Computed values

Ba4As3 (I-43d); r2SCAN+rVV10; partial DOS of Ba 5d states at EF per eV and Ba atom: 0.34; partial DOS of As 4s states at EF per eV and As atom: 0.009; partial DOS of As 4p states at EF per eV and As atom: 2.12
SrPb5Br12 (C2/m); r2SCAN+rVV10 shifted to the HSE06 gap; refractive index along c* at a wavelength of 589 nm: 2.14; refractive index at 589 nm for light polarized along b: 2.24; na(589 nm): 2.24
Mg5Zn (Cm); r2SCAN meta-GGA; partial DOS of Zn 3d states at EF per eV and Zn atom: 0.004
Cs2RbOsO4 (C2); r2SCAN meta-GGA; conduction-band effective mass at 5° from the a axis: 1.4 m_e; electron m* at 5° relative to the a–b plane normal: 2.9 m_e; electron effective mass along b: 3.8 m_e
Mg3PdO2(BO3)2 (C2/m); r2SCAN meta-GGA; hole effective mass at 37° from the normal to the bc plane: 1.2 m_e; hole effective mass mh* at 37° from [001]: 1.7 m_e; mh* (∥ b): 3.6 m_e
Ca5Cu2Rh2O12 (P1); r2SCAN meta-GGA; stiffness coefficient c44: 32.2 GPa; stiffness coefficient c55: 47.8 GPa; stiffness coefficient c66: 52.1 GPa; stiffness coefficient c14: 17.4 GPa; stiffness coefficient c15: 0.5 GPa; stiffness coefficient c16: 0.1 GPa
La2RhIr (P21/m); r2SCAN meta-GGA; mean Bader charge on lanthanum atoms: 1.35 e; mean Bader charge on rhodium atoms: -1.16 e; mean Bader charge on iridium atoms: -1.54 e
Rb2NaTlP2 (Ibam); r2SCAN+rVV10; conduction-band effective mass: 0.27 m_e